{"formula": "bct indium(0 0 1) slab", "case": "11.3-Å-thick slab", "xc": "LDA", "remark": "doubtful: it includes the strain energy of another functional's geometry", "surface energy [J/m²]": 0.59, "observed": "In (I4/mmm): mean surface energy = 0.63 J/m² (generally measured just below melting point)"}
{"formula": "tantalum pentoxide(0 1 0) slab", "sg": "Cmmm, orthorhombic", "case": "19.4-Å-thick slab", "xc": "LDA", "surface energy [J/m²]": 0.91}
{"formula": "Nb2AsP(0 1 0) slab", "sg": "Imm2, orthorhombic", "case": "6.8-Å-thick slab", "xc": "LDA", "remark": "doubtful: it includes the strain energy of another functional's geometry", "surface energy [J/m²]": 2.83}
{"formula": "TiWN2", "sg": "P-6m2", "case": "(11-20) surface, 5.7 Å film", "xc": "MACE-MPA-0 (machine-learned potential)", "surface energy [J/m²]": 2.07}
{"formula": "MnP-type NiSi", "sg": "Pnma", "case": "(100) surface, 5.1 Å film", "xc": "SevenNet-l3i5 (machine-learned potential)", "surface energy [J/m²]": 2.00}
{"formula": "Zr2NbN3(0 1 0) slab", "sg": "Immm, orthorhombic", "case": "6.8-Å-thick slab", "xc": "PET-OMat-S (machine-learned potential)", "surface energy [J/m²]": 1.05}
{"formula": "gold(1 1 1) slab", "case": "4.7-Å-thick slab", "xc": "PBE+D4", "surface energy [J/m²]": 1.20, "observed": "Au (Fm-3m): mean surface energy = 1.41 J/m² (at melting point, in vacuum, zero creep)"}
{"formula": "rock-salt gallium nitride(0 0 1) slab", "case": "6.4-Å-thick slab", "xc": "PET-OMat-S (machine-learned potential)", "surface energy [J/m²]": 0.79}
{"formula": "K2PtS2(0 1 0) slab", "sg": "Immm, orthorhombic", "case": "13.7-Å-thick slab", "xc": "PBE", "remark": "doubtful: it includes the strain energy of another functional's geometry", "surface energy [J/m²]": 0.49}
{"formula": "C49 zirconium disilicide(0 0 1) slab", "case": "9.2-Å-thick slab", "xc": "r²SCAN", "remark": "doubtful: it includes the strain energy of another functional's geometry", "surface energy [J/m²]": 1.58}
{"formula": "MgAl(10-10) slab", "sg": "R-3m, rhombohedral", "case": "9.6-Å-thick slab", "xc": "PBE", "surface energy [J/m²]": 0.71}
{"formula": "HfTi2N2O", "sg": "I4mm", "case": "(110) surface, 8.7 Å film", "xc": "PBEsol", "surface energy [J/m²]": 1.34}
{"formula": "wurtzite gallium phosphide(10-10) slab", "case": "10.1-Å-thick slab", "xc": "r²SCAN", "remark": "doubtful: it includes the strain energy of another functional's geometry", "surface energy [J/m²]": 0.78, "observed": "GaP (F-43m): surface energy = 1.5 J/m² (single crystal, (110) face, indentation bend fracture)"}
{"formula": "C49 titanium disilicide(0 0 1) slab", "case": "7.2-Å-thick slab", "xc": "PBE", "surface energy [J/m²]": 1.62}
{"formula": "titanium monoselenide(10-10) slab", "sg": "P63/mmc, hexagonal", "case": "5.8-Å-thick slab", "xc": "PBEsol", "surface energy [J/m²]": 0.84}
{"formula": "LaCu2Ge2", "sg": "I4/mmm", "case": "(100) surface, 8.4 Å film", "xc": "PBE", "remark": "doubtful: it includes the strain energy of another functional's geometry", "surface energy [J/m²]": 1.24}
{"formula": "Rb2KCrF6(1 1 0) slab", "sg": "Fm-3m, cubic", "case": "9.5-Å-thick slab", "xc": "PBE", "surface energy [J/m²]": 0.35}
{"formula": "HfVN2(0 0 1) slab", "sg": "Pmmn, orthorhombic", "case": "5.1-Å-thick slab", "xc": "PBE", "surface energy [J/m²]": 2.29}
{"formula": "Na3Cl2Br(1 1 0) slab", "sg": "I4/mmm, tetragonal", "case": "5.7-Å-thick slab", "xc": "LDA", "remark": "doubtful: it includes the strain energy of another functional's geometry", "surface energy [J/m²]": 0.26}
{"formula": "rock-salt calcium telluride(1 1 0) slab", "sg": "Fm-3m, cubic", "case": "4.5-Å-thick slab", "xc": "PBEsol", "surface energy [J/m²]": 0.57}
{"formula": "thallium gallium diselenide(1 0 0) slab", "sg": "I4/mcm, tetragonal", "case": "7.8-Å-thick slab", "xc": "PBE", "remark": "doubtful: it includes the strain energy of another functional's geometry", "surface energy [J/m²]": 0.09}
{"formula": "Li2ZnSi3(11-20) slab", "sg": "P3m1, trigonal", "case": "8.1-Å-thick slab", "xc": "PBE", "surface energy [J/m²]": 0.76}
{"formula": "PdSe2", "sg": "Pa-3", "case": "(001) surface, 6.1 Å film", "xc": "LDA", "surface energy [J/m²]": 0.43}
{"formula": "MgZnTe2(11-20) slab", "sg": "R3m, rhombohedral", "case": "6.6-Å-thick slab", "xc": "MACE-MPA-0+D3(BJ) (machine-learned potential)", "surface energy [J/m²]": 0.44}